First-principles data

We ran N12 on Pd substituting for Co (site 2 of 4) in Zr3Co8In (P3m1) (1 in 24) (remark: doubtful: it includes the strain energy of another functional's geometry) and found that its substitutional energy is -0.1 eV.